Formula & Symmetry & Functional & Energy of formation [eV/atom] \\
\hline
CdZn4O5 (cadmium zinc oxide) & R3m, rhombohedral & GGA-PBE & -1.3 \\